DFT results

Q: What does PBE0-D3(BJ)//ωB97X-D3(BJ) give for the gas-phase dissociative ionization e⁻ + ScMe → Sc + CH3⁺ + 2 e⁻ (remark: not checked against measurements)?
A: The thermodynamic threshold (T = 0 K) is 12.34 eV.

Q: What does optB88-vdW//rev-vdW-DF2 give for P2/Ru(0001) (remark: the same calculation in rev-vdW-DF2 missed its lab check; a pose with a barely broken bond is lower; some starts fell apart, so it may be short-lived)?
A: The formation energy with PH₃(g) and H₂(g) as reference states is -3.41 eV.

Q: What does transition-state theory on r²SCAN+rVV10 give for the reaction PH3(g) → PH2* + H* (dissociative adsorption) at the two atoms of one dimer (bare Ge and bare Ge) on clean silicon (001) surface with a 2×1 reconstruction (2.36 nm² surface cell) (remark: this method missed its lab check on barriers; the adsorbed state is at another site)?
A: The base-10 logarithm of the rate constant (s⁻¹) at 400 °C, with the adsorbed state as the initial state is 5.2, the base-10 logarithm of the rate constant (s⁻¹) at 600 °C, with the adsorbed state as the initial state is 6.8, the base-10 logarithm of the rate constant (s⁻¹) at 800 °C, with the adsorbed state as the initial state is 7.9 and the base-10 logarithm of the rate constant (s⁻¹) at 1000 °C, with the adsorbed state as the initial state is 8.6.

Task: estimate the r²SCAN + Boltzmann transport with a constant mean free path result for hexagonal PdLi [#187] (r2SCAN-relaxed structure) (remark: this method missed its lab check; so anisotropic that a polycrystal's value can lie far from the mean).
Answer: ordinary R_H at 295 K (H ∥ a, low-field limit, negative if electron-like) -2.33 ×10⁻¹⁰ m³/C, low-field ordinary R_H (295 K, H ∥ c) -0.565 ×10⁻¹⁰ m³/C and directionally averaged low-field Hall coefficient R_0 at T = 295 K -1.74 ×10⁻¹⁰ m³/C

Q: What does scalar-relativistic LDA give for an isolated pair of neutral Br and I atoms (lowest electronic state found, spin-unrestricted) (remark: unlike r2SCAN's)?
A: The net number of unpaired spins at a separation of 0.35 Å is 0.00 and the net number of unpaired spins at a separation of 0.5 Å is 4.

Q: What does DD-r²SCAN give for Se at the N position in beta-trisilicon tetranitride (3-fold Si-coordinated N site, mean distance 1.74 Å, total magnetic moment 1 μB for q = -2 and 0 μB for q = -3) (remark: it has rearranged away from the named sites; one charge is never the lowest (negative U); the carrier changes its orbital on the way; one vibration describes it poorly; such barriers missed their lab check, and real ones can be far lower)?
A: The electron capture barrier from Marcus theory (initial charge state -2) is 0.05 eV.

Q: What does a collision-limit estimate on r²SCAN-D4//PBE0-D3(BJ) give for the gas-phase reaction BMe3 → BMe2 + Me (remark: not checked against measurements)?
A: The log10 of the upper limit to the high-pressure-limit rate constant (s⁻¹) at 200 °C is -25.3, the log10 of the upper limit to the high-pressure-limit rate constant (s⁻¹) at 300 °C is -17.6 and the log10 of the upper limit to the high-pressure-limit rate constant (s⁻¹) at 400 °C is -12.1.

Q: What does CCSD(T)//ωB97X-D3(BJ) give for the gas-phase dissociative ionization e⁻ + SiH3(SiMe3) → SiH3⁺ + SiMe3 + 2 e⁻ (remark: not checked against measurements)?
A: The thermodynamic threshold (T = 0 K) is 11.44 eV.

Task: estimate the DD-RSH-CAM result for P at the W position in monoclinic tungstia [#14] (remark: this method missed its lab check).
Answer: (2+/3+) triple donor level above the valence band 1.55 eV, (2+/3+) triple donor level below the conduction band 2.34 eV, (1-/2+) transition level above the valence band 2.45 eV and (1-/2+) transition level below the conduction band 1.44 eV

Q: What does a collision-limit estimate on ωB97M-V//PBE0-D3(BJ) give for the gas-phase reaction InMe3(thf) → InMe3 + THF (thf: tetrahydrofuran) (remark: not checked against measurements)?
A: The log10 of the upper limit to the high-pressure-limit rate constant (s⁻¹) at 200 °C is 11.7 and the log10 of the upper limit to the high-pressure-limit rate constant (s⁻¹) at 300 °C is 12.8.

Q: What does DFT-r2SCAN give for an O atom (neighbours Ga at 1.82 Å (which has 4 O), In at 2.16 Å (6 O), In at 2.28 Å (4 O); 2.71 Å from the defect) at interstitial H (charge -1; as H on metal; nearest metals In at 1.7 Å, Ga at 2.9 Å, In at 2.9 Å, Ga at 3.4 Å and Ga at 3.5 Å) in low-density non-crystalline InGaZnO₄ (mass density 5.53 g/cm³) (remark: not checked against measurements; a learned potential made the glass; usually not the lowest form at this charge; includes a lasting rearrangement of the glass; without the cell's charged background, about 0.2 eV higher per unit of positive charge; with the core hole its sign may differ)?
A: The O 1s binding energy shift in the initial-state approximation, relative to the O mean in the pristine film is -0.41 eV and the defect-induced initial-state shift in the O 1s binding energy of the same atom is -0.65 eV.

Task: estimate the transition-state theory on r²SCAN+rVV10 result for a lone Mo adatom on the Ga-alloyed W(110) surface, with Ga in 25% of top-layer sites (remark: not checked against measurements; the added element's arrangement is assumed).
Answer: adatom hop rate per path along the easy diffusion direction at 25 °C 5e-13 s⁻¹, adatom hop rate per path along the easy diffusion direction at 100 °C 4.4e-08 s⁻¹, adatom hop rate per path along the easy diffusion direction at 250 °C 0.020 s⁻¹ and adatom hop rate per path along the easy diffusion direction at 400 °C 26 s⁻¹